Computed values

| formula | case | functional | remark | ΔE_diss(0 K) [eV] |
|---|---|---|---|---|
| the gas-phase dissociation Ru(dmbd)(CO) → Ru(dmbd) + CO | dmbd: 2,3-dimethylbutadiene | B2GP-PLYP-D3(BJ)//ωB97X-D3(BJ) | not checked against measurements | 2.45 |
| the gas-phase dissociation SnEt4 → SnEt3 + C2H5 | - | PBE0-D3(BJ)//ωB97X-D3(BJ) | not checked against measurements | 2.64 |
| gas-phase dissociation RhCp(CO)(OH2) → Rh(CO)(OH2) + Cp | - | ωB97M-V//ωB97X-D3(BJ) | not checked against measurements | 2.78 |
| dissociation of WFCl3 into WFCl2 and Cl in the gas phase | - | PBE0-D3(BJ)//ωB97X-D3(BJ) | not checked against measurements | 3.80 |